Simulation summary

Compound  Symmetry  Case  measured  Method  Result
CaLa3V4O12  P-42m  -  -  r2SCAN  largest atomic moment 1.27 μB; magnetisation 0.00 T; size of the spin polarisation at Fermi level 0.0 %; lead of parallel spins over the best other order -25 meV per magnetic atom
Na2Te  Fm-3m  -  formation enthalpy = -349.4 kJ/mol (298 K)  r2SCANh  formation energy -1.16 eV per atom
tetragonal AlF₆LiRb₂  P4/mmm  -  -  r2SCAN0  theoretical least direct gap 9.08 eV; density 3.90 g/cm³; energy above competing phases 115 meV/atom
monoclinic HfO₄Sn  P2/c  -  -  HSE06  theoretical band gap 5.27 eV
orthorhombic TiNF (titanium nitride fluoride)  Pmmn  -  -  HSE06  theoretical least direct gap 1.72 eV; density 3.54 g/cm³
CN2S2Cl2  Pbcm  -  -  r2SCAN+D4  volume 19.2 Å³ per atom
orthorhombic CsF₆Pd₂  Imma  -  -  r2SCAN  volume 17.5 Å³ per atom
monoclinic CoTaTe₂  P2₁/c  -  -  r2SCAN  formation energy -0.31 eV per atom
tetragonal Cl₂O (dichlorine monoxide)  I4₁/amd  -  -  r2SCAN  electronic permittivity by r2SCAN 3.31
rhombohedral Cr₂K₂O₈Sr  R-3m  -  -  HSE06  theoretical band gap 4.29 eV
hexagonal BaFe₂O₄ (barium monoferrite)  P-62c  transition: Néel  BaFe2O4 (orthorhombic, Cmc21): Néel temperature = 880 K  r2SCAN+U fit to orders, Monte Carlo  Néel temperature by the fit to orders 870 K
Hf3GeO8  I-42m  -  -  HSE06  formation energy -3.15 eV per atom
RbGeI3  Pna21  -  -  r2SCAN+rVV10  net magnetic moment 0.00 μB per atom
Li3Pt2H12  P-4m2  -  -  r2SCAN  volume 8.2 Å³ per atom
orthorhombic Th(SeO₃)₂ (thorium selenite)  Pnnm  -  -  HSE06  theoretical least direct gap 5.98 eV
orthorhombic Nb₃Ru  Cmmm  -  -  r2SCAN  largest atomic moment 0.53 μB; magnetisation 0.00 T; size of the spin polarisation at Fermi level 0.0 %; lead of parallel spins over the best other order -3 meV per magnetic atom